hybrid DFT (HSE06) gives Se71Sb16Ge8Si5 glass (remark: a learned potential made the glass) a theoretical energy gap excluding band tails of 2.300 eV.
hybrid DFT (HSE06) gives amorphous Sb24Si12S64 (remark: a learned potential made the glass; the network and its density may be an artifact of the potential) a theoretical energy gap excluding band tails of 2.938 eV.
hybrid DFT (HSE06) predicts that S73Sb18As9 glass (remark: a learned potential made the glass; the network and its density may be an artifact of the potential) has a theoretical energy gap excluding band tails of 2.537 eV.
hybrid DFT (HSE06) gives Se79Sb12Si9 glass (remark: a learned potential made the glass; the network and its density may be an artifact of the potential) a theoretical energy gap excluding band tails of 2.286 eV.